DFT results

crystal, space group, functional, result
Ca6Pb2NH, Fm-3m, r²SCAN, conduction-band density-of-states effective mass 0.47 m_0; effective density of states in the conduction band at 300 K 8e+18 cm⁻³; energy of the next conduction band above the lowest one 0.00 eV; effective mass (holes) 0.30 m_0; hole DOS effective mass 1.9 m_0; valence band effective density of states N_v at 300 K 6.7e+19 cm⁻³
argyrodite-type Ag8SiS6, Pna21, r²SCAN, conduction-band density-of-states effective mass 0.24 m_0; effective density of states in the conduction band at 300 K 3e+18 cm⁻³; energy of the next conduction band above the lowest one 0.91 eV; effective mass (holes) 2.6 m_0; hole DOS effective mass 2.5 m_0; valence band effective density of states N_v at 300 K 1e+20 cm⁻³
Sr2Cu(PO4)2, C2/m, r²SCAN, conduction-band density-of-states effective mass 11 m_0; effective density of states in the conduction band at 300 K 8.8e+20 cm⁻³; energy separation to the next conduction band of the same spin 2.84 eV; effective mass (holes) 9.5 m_0; hole DOS effective mass 9.6 m_0; valence band effective density of states N_v at 300 K 7.5e+20 cm⁻³
Fr2AgCl5, I4mm, r²SCAN+rVV10, conduction-band density-of-states effective mass 9.3 m_0; effective density of states in the conduction band at 300 K 7.1e+20 cm⁻³; energy of the next conduction band above the lowest one 4.14 eV; effective mass (holes) 2.2 m_0; hole DOS effective mass 2.6 m_0; valence band effective density of states N_v at 300 K 1.1e+20 cm⁻³